Calculated properties

When HfI4 adsorbed on a full inhibitor layer of acetylacetone (enol) (bound by Hacac + OH* → C5H7O2* + H2O; 3.3 per nm²), less one molecule per cell, on a-HfO2 with an OH site density of 6.7 sites/nm² (1.19 nm² surface unit cell) is calculated with transition-state theory on ωB97M-V//r2SCAN+rVV10 (remark: not checked against measurements; one patch of a glass that a learned potential made; with estimated vibrations), the Arrhenius parameter Ea of molecular desorption at 250 °C is 1.89 eV, the log10 of the molecular desorption rate constant in s⁻¹ at 150 °C is -4.0, the log10 of the molecular desorption rate constant in s⁻¹ at 250 °C is 0.3 and the log10 of the molecular desorption rate constant in s⁻¹ at 350 °C is 3.2. When a vacancy of Y next to interstitial H in cubic Y2O3 [Ia-3] (charge -2, on the Y site with 6 O at 2.25 to 2.33 Å, atom: O with 3 Y at 2.13 to 2.22 Å, 2.6 Å from the defect) is calculated with HSE06 ΔSCF on r2SCAN geometries (remark: such values missed their lab check), the binding-energy shift of the O 1s photoemission peak from its position in the defect-free material is -1.33 eV. When IrO(CH2CHCH2) adsorbed on Ir(211) is calculated with rev-vdW-DF2, the q_ads (Bader) is -0.39 e, the ΔΦ upon adsorption (1 adsorbate per 1.09 nm²) is -0.48 eV and the highest harmonic wavenumber of the adsorbate is 3106 cm^-1. When methoxo(methyl)bis(methylcyclopentadienyl)hafnium adsorbed on a full inhibitor layer of ethanol (bound by EtOH → C2H5O* + ½ H2; 6.7 per nm²), less one molecule per cell, on clean W(110) surface (1.48 nm² surface unit cell, gas-phase pressure of 10 Pa) is calculated with transition-state theory on r2SCAN+rVV10 (remark: not checked against measurements; the reference layer relaxed to a lower form; with estimated vibrations), the log10 of the equilibrium fractional coverage by the intact molecule at 250 °C, ignoring reactions is -8.8. We ran transition-state theory on r2SCAN+rVV10 on one triplet O2 molecule in borophosphosilicate glass with three B and two P to 14 Si (modelled as Si28B6P4O75) (at one cell's bottleneck, in a ring of 5 Si, 1 B, 1 P and 7 O atoms, centred 1.99 Å from the nearest atom of the undisturbed glass, closest contact O to O 2.50 Å) (remark: not checked against measurements; the glass is a bond-switching model; the search can miss sites where the gas takes an electron or reacts; uncertain by an order of magnitude or more; a real film may be far more permeable) and found that its log_10 of the 25 °C dilute-gas permeability through that cell, expressed in mol s⁻¹ m⁻¹ Pa⁻¹ is -23.6, its log_10 of the 200 °C dilute-gas permeability through that cell, expressed in mol s⁻¹ m⁻¹ Pa⁻¹ is -20.4, its log_10 of the 400 °C dilute-gas permeability through that cell, expressed in mol s⁻¹ m⁻¹ Pa⁻¹ is -18.7 and its log_10 of the 900 °C dilute-gas permeability through that cell, expressed in mol s⁻¹ m⁻¹ Pa⁻¹ is -16.9. We ran r²SCAN on In2O3:Ti (Ia-3, 6.25% of In sites, [Ti] = 1.9×10²¹ cm⁻³) (periodic array of neutral dopants, site beside 6 O, at the undoped r2SCAN lattice, site symmetry 2) (remark: not checked against measurements; another form is close in energy, and other methods may prefer it) and found that its Δ(EF − E_CBM) on switching on spin-orbit coupling for the pristine host in the rigid-band approximation (RBA) at the same n-type carrier density is -0.002 eV. We ran B2GP-PLYP-D3(BJ)//ωB97X-D3(BJ) on the gas-phase dissociative electron attachment e⁻ + SiMe3(NHMe) → SiMe3 + NHMe⁻ (remark: not checked against measurements) and found that its 0 K thermochemical limit for the reaction is 3.95 eV. We ran PBE0-D3(BJ)//ωB97X-D3(BJ) on electron-impact ion-pair formation from gas-phase GaH3(C2H4) giving GaH2(C2H4)⁺ and H⁻ (remark: not checked against measurements) and found that its 0 K thermochemical limit for the reaction is 8.82 eV. When an Al atom (in C2H6Al; bonded to 2 C, and to 2 O of the surface) of reacted AlMe3 (split into C2H6Al (on O) and CH3 (on Si)) on dried amorphous SiO2 surface with strained, exposed Si and a free OH density of 1.4 nm⁻² (surface coverage 0.69 nm⁻²) is calculated with r2SCAN ΔSCF on r2SCAN+rVV10 geometries (remark: its lab check passed, but had no case like this; one small patch, and a learned potential made the glass; the surface is metastable, as it has a lower form; its calibration, in a metal, may not carry over; other products may be lower), the Al 2p3/2 XPS peak position on a binding-energy scale zeroed at the adsorbate-free surface's vacuum level and calibrated with one measured line is 79.05 eV. When a surface O atom (bonded to Ga and 2 In; 2.9 Å below the adsorbate-free surface's top heavy atom) beside reacted (3-dimethylaminopropyl)dimethylindium (split into C6H15InN (on O) and CH3 (on In)) on bare a-InGaZnO4 (surface coverage 0.86 nm⁻²) is calculated with r2SCAN ΔSCF on r2SCAN+rVV10 geometries (remark: its lab check passed, but had no case like this; one small patch, and a learned potential made the glass; other products may be lower), the O 1s XPS peak position on a binding-energy scale zeroed at the adsorbate-free surface's vacuum level and calibrated with one measured line is 535.84 eV, the O 1s relative binding energy (substrate line set to zero) is -0.20 eV, the initial-state O 1s chemical shift referenced to the substrate signal is 0.01 eV and the O 1s final-state shift vs. the substrate line is -0.21 eV. We ran B2GP-PLYP-D3(BJ)//ωB97X-D3(BJ) on the reaction CHF2Cl(g) + e⁻ → CHFCl⁻(g) + F(g) (remark: not checked against measurements) and found that its 0 K thermochemical limit for the reaction is 3.91 eV. When single Pt atom on suspended pristine single-layer 1H-MoS2, 4% biaxial tension applied (at the site where it adsorbs) is calculated with r2SCAN+rVV10 (remark: this method missed its lab check), the d⊥ from the sheet mid-plane is 2.64 Å. We ran RPBE//r2SCAN+rVV10 on the etch step *MoF4 + *F → MoF5(g) (the Mo is an adatom, and takes F from the terrace) on Mo(110) with 8.0 F per nm² on its terrace (1.12 nm² cell) (remark: not checked against measurements; a higher saddle may lie on the way; the open-shell product is less sure) and found that its highest overall barrier between any state and a later state, with the desorption step counted is 1.80 eV. We ran r2SCAN+rVV10 on P21/c-phase Hf0.5Zr0.5O2 with 6.25% of the cation sites taken by Ga and 3.12% of the anion sites taken by F (no applied stress, one SQS realization with cell contents Hf15Zr15Ga2O62F2) and found that its lattice angle β is 99.1 deg and its cell volume normalized per cation site is 34.62 Å^3. We ran r²SCAN on a Zn atom (bonded to 4 O and 1 H; to 5 O without the defect; 1.86 Å from the defect) at an O vacancy holding one H (charge +1; as H on metal; the missing O was bonded to 2 Ga and 1 Zn; nearest metals Ga at 1.8 Å, Zn at 1.9 Å, Ga at 2.6 Å, Ga at 2.7 Å and Ga at 3.7 Å) in amorphous oxide with a metal composition of In:Ga:Zn = 2:1:1 (remark: not checked against measurements; a learned potential made the glass; without the cell's charged background, about 0.2 eV higher per unit of positive charge; with the core hole its sign may differ) and found that its initial-state Zn 1s core-level shift (CLS) from the mean Zn binding energy in the defect-free film is 0.60 eV and its Zn 1s binding energy shift in the initial-state approximation, relative to the same atom without the defect is 0.32 eV. We ran r2SCAN+rVV10 on polar orthorhombic (Pca21) Hf0.5Zr0.5O2 with Ca on 3.12% of the cation sites and compensating vacancies on 1.56% of the O sites ((111) film at +2% biaxial strain, one quasi-random Zr16Hf15CaO63 cell, uniform polarization reversal with oxygen crossing the cation planes, through Pbcm) (remark: this method missed its lab check; real films switch at far lower fields) and found that its Ec,int from the path's maximum slope, forward direction is 18.1 MV/cm and its intrinsic coercive field for backward switching, from the steepest slope of the energy path is 16.6 MV/cm.